Simulation summary

| formula | symmetry | experiment | functional | remark | elastic Debye temperature [K] |
|---|---|---|---|---|---|
| Hg5ZnSe3Te3 | Cm | - | SevenNet-l3i5 (machine-learned potential) | - | 132.3 |
| W3Mo2Ru | Amm2 | - | MACE-MPA-0 (machine-learned potential) | - | 339.5 |
| Ni3AgAl6 | P-3m1 | - | MACE-MPA-0 (machine-learned potential) | - | 504.5 |
| zincblende InSb | - | Debye temperature = 204 K (sphalerite, 300 K) | DFT (LDA) | doubtful: the k-mesh, or the interpolation on it, may be too coarse | 169.8 |
| Mg2CdZnO4 | Amm2 | - | DFT-PBE | - | 367.8 |
| Mg3SnSe4 | Pm-3m | - | MACE-MPA-0 (machine-learned potential) | - | 288.8 |
| AlSc2N3 | C2/m | - | PET-OMat-S (machine-learned potential) | - | 895.7 |
| Nb6PtAu | Pm-3 | - | DFT-PBEsol | - | 354.9 |
| L1₂-ordered AgPd3 | - | - | EAM (force field) | - | 260.6 |
| WCr2Si6 | C222 | - | DFT-PBEsol | - | 687.7 |
| Li4I3Cl | Pm-3m | - | DFT-PBEsol | - | 235.5 |
| Tl2AlInSe4 | I-42m | - | PET-OMAD-S (machine-learned potential) | - | 159.7 |